Calculated properties

r2SCAN+rVV10 gives a vacuum-separated ZrO₂ (011) slab containing 8 cation planes and constructed from the non-centrosymmetric orthorhombic structure (space group Pca2_1) (polar axis c, with 1 × (NH2⁻ added on the positive face and H⁺ added on the negative face) per 38 Å² cell) (remark: not checked against measurements) a layer-averaged cation Bader charge (cation layer 1, numbered from the positive face of the polarisation) of 2.61 e, a layer-averaged cation Bader charge (cation layer 2, numbered from the positive face of the polarisation) of 2.66 e, a layer-averaged cation Bader charge (cation layer 3, numbered from the positive face of the polarisation) of 2.68 e, a layer-averaged cation Bader charge (cation layer 4, numbered from the positive face of the polarisation) of 2.67 e, a layer-averaged cation Bader charge (cation layer 5, numbered from the positive face of the polarisation) of 2.68 e and a layer-averaged cation Bader charge (cation layer 6, numbered from the positive face of the polarisation) of 2.68 e.